Computed values

r²SCAN gives Cs2RuO4 (space group Pnma) a formation energy of -1.51 eV per atom.